Simulation summary

compound, space group, case, method, lowest q = 0 optical phonon frequency ν_opt (minus sign if imaginary) [cm-1]
AgCuAu2Sn2, Cmcm, -, PET-OMat-S (machine-learned potential), 22.96
In₂GaN₃, No. 164, +0.75% biaxial strain in the (10-10) plane, LDA, 83.03
ZrTa₂C₃, No. 164, +2.4% uniaxial strain along [0001], GGA-PBEsol, 96.99
Ba₃Ti₂SnO₉, No. 65, -, rigid-ion Morse (force field), 94.24
NbWMo2S8, Pmm2, -, rev-vdW-DF2, 31.32
CoNiCu2, P3m1, -, EAM (force field), 77.84
Pb₂TiSnO₆, No. 99, -, rVV10, 40.59
Hg2AsF, P3m1, -, SevenNet-0 (machine-learned potential), -51.16
ordered AlTe₀.₅Se₀.₅, No. 160, -, LDA, 54.16
TiSiC₂, No. 115, -, PET-OMat-S (machine-learned potential), 242.2
ordered In₀.₅Al₀.₅N, No. 156, +2% uniaxial strain along [0001], GGA-PBE, 143.3
ZrPtSi, No. 62, -3% biaxial strain in the (001) plane, MACE-MPA-0 (machine-learned potential), 88.80